Calculated properties

With LDA, we obtain for orthorhombic ZnK4P2 [C2221] (biaxially strained by +3% in the (001) plane) an elastic strain energy of 7.232 meV/atom and a mean in-plane stress (negative in compression) of 1.275 GPa.